DFT results

Task: estimate the RPBE result for Mn5Si3-type Ta5Si3.
Answer: electronic density of states near the Fermi level (within about 0.4 eV) 0.614 states/eV per atom

Task: estimate the r²SCAN result for Ta3CN2 (Amm2).
Answer: electronic density of states near the Fermi level (within about 0.4 eV) 0.213 states/eV per atom

Q: What does GGA-PBEsol give for neutral W on the Ti site in WTaTiN3 (P3m1) (24-atom simulation cell)?
A: The electronic density of states near the Fermi level (within about 0.4 eV) is 0.203 states/eV per atom.

Q: What does r²SCAN give for siderite (FeCO3) (R-3c)?
A: The electronic density of states near the Fermi level (within about 0.4 eV) is 0.514 states/eV per atom, the spin polarization P close to the Fermi level is -100 % and the largest local magnetic moment (spin contribution) is 3.466 μ_B.
Experimentally, it has an ordered moment of 5 μB (calcite type, for Fe, neutron diffraction).

Q: What does LDA give for Ti2Zr2HfN5 (C2/m)?
A: The electronic density of states near the Fermi level (within about 0.4 eV) is 0.375 states/eV per atom.

Q: What does GGA-PBEsol give for Ge replacing Al (next to 5 Al and 6 Cu) in CuAl (P-1) (1 out of 15)?
A: The electronic density of states near the Fermi level (within about 0.4 eV) is 0.228 states/eV per atom.

Q: What does GGA-PBEsol give for neutral Co on the Ni site in Cu4NiCo (R-3m) (24-atom simulation cell)?
A: The electronic density of states near the Fermi level (within about 0.4 eV) is 1.117 states/eV per atom, the spin polarization P close to the Fermi level is -53.86 %, the net spin magnetic moment per cell is 7.554 μ_B and the largest local magnetic moment (spin contribution) is 1.427 μ_B.

Q: What does GGA-PBEsol give for a neutral W vacancy defect (site 1 of 2) in MoW3Si8 (P2/m) (24-atom simulation cell)?
A: The electronic density of states near the Fermi level (within about 0.4 eV) is 0.146 states/eV per atom.

Q: What does LDA give for Ni6PGaSn (P-6)?
A: The electronic density of states near the Fermi level (within about 0.4 eV) is 0.285 states/eV per atom and the formation energy referenced to the P-62m phases of Ni6PSn2 and Ni6PGa2 is -2.396 meV per atom.

Task: estimate the PBE+D3 result for a neutral Al vacancy defect in CuAl2 (P-3m1) (+2% equibiaxial strain in (0001) ∥ cubic {111}, supercell size: 27 atoms) (remark: doubtful).
Answer: electronic density of states near the Fermi level (within about 0.4 eV) 0.355 states/eV per atom

Task: estimate the GGA-PBE result for WTaS4 (P-6m2).
Answer: electronic density of states near the Fermi level (within about 0.4 eV) 0.333 states/eV per atom

Q: What does GGA-PBEsol give for neutral interstitial Tl in CsCl-type TlMg (32-atom simulation cell)?
A: The electronic density of states near the Fermi level (within about 0.4 eV) is 0.386 states/eV per atom.